First-principles data

crystal  space group  method  volume [A^3/atom]
Sn6N6TeS2  P-31m  AM05  16.3
RuAgF6  P-31c  SevenNet-0 (machine-learned potential)  15.7